Simulation summary

When a (120) slab of LaSiAs3 in Pna2_1 is calculated with r²SCAN, the surface energy per unit area is 0.6 J/m².

When a (110) slab of LiMnIrH6 in F-43m is calculated with r²SCAN, the surface energy per unit area is 0.5 J/m².

We ran r²SCAN on a (100) slab of Mn3AuN in Pm-3m and found that its surface energy per unit area is 1.5 J/m².

We ran r2SCAN+rVV10 on a (01-1) slab of C22H4O2F8 in P-1 and found that its surface energy per unit area is 0.1 J/m².

We ran r2SCAN+rVV10 on a (010) slab of GaAsSe3 in Cmc2_1 and found that its surface energy per unit area is 0.1 J/m².

When a (11-21) slab of Cr5Ga in P-3m1 is calculated with r²SCAN, the surface energy per unit area is 2.4 J/m².

We ran r2SCAN+U on a (11-21) slab of Ba2MnF6 in P-3m1 (remark: perhaps lowered by a distortion) and found that its surface energy per unit area is 0.5 J/m².

We ran r2SCAN+rVV10 on a (310) slab of NaBaBS3 in C2/m and found that its surface energy per unit area is 0.5 J/m².

We ran r²SCAN on a (110) slab of Mg2Rh3Si in Cmmm and found that its surface energy per unit area is 2.0 J/m².

When a (11-20) slab of HfPtAl in P-62m is calculated with r²SCAN, the surface energy per unit area is 2.0 J/m².

We ran r²SCAN on a (110) slab of LiCa4B3N6 in Im-3m (remark: may be polar) and found that its surface energy per unit area is 1.6 J/m².

We ran r²SCAN on a (120) slab of YZr4O9 in P1 (remark: may be polar) and found that its surface energy per unit area is 1.0 J/m².

We ran r²SCAN on a (20-21) slab of W2Mn3Si in P6_3/mmc and found that its surface energy per unit area is 2.7 J/m².

We ran r²SCAN on the (31-1) surface of Mn3Ga2Al2 in C2/m and found that its surface energy per unit area is 1.2 J/m².

We ran r²SCAN on a (001) slab of MnPd2 in Pnma and found that its surface energy per unit area is 1.8 J/m².

We ran r²SCAN on a (110) slab of MnCoSi2 in P2_1 and found that its surface energy per unit area is 1.9 J/m².